Calculated properties

compound & space group & system & functional & remark & result \\
\hline
ordered W0.5Mo0.5 & #65 & +1.6% (100) biaxial strain & PBEsol & doubtful & energy relative to the unstrained cell 13.15 meV/atom \\
IrCo2 & P-3m1 & -1.2% uniaxial strain along [0001] & PBE & not the ground state & calculated band gap 0.00 eV \\
Nb5HfC5 & #8 & - & PET-OMat-S (machine-learned potential) & - & shear modulus (Hill average) 146.8 GPa; Young's modulus (Hill average) 360.6 GPa \\
Fe3Ni2Pt & #156 & - & EAM (force field) & - & bulk modulus 192 GPa \\